DFT results

## (111)-oriented aluminum with 1.2 × 10¹⁴ fluorine atoms/cm² added to its bare surface, recoil ejection of AlF from the surface, kick along the outward normal to the group AlF as a whole, which has 6 Al-Al bonds to the surface and whose Al lies 1.69 Å below the highest atom, 0.83 nm² cell at 0 K, one trajectory after a recoil of 2.57 eV
r²SCAN molecular dynamics results
z(16.17 fs) − z(0) for AlF: 0.53 Å
z(33.45 fs) − z(0) for AlF: 1.06 Å
z(52.62 fs) − z(0) for AlF: 1.56 Å
z(75.51 fs) − z(0) for AlF: 2.03 Å
z(108.2 fs) − z(0) for AlF: 2.51 Å
z(157.23 fs) − z(0) for AlF: 3.00 Å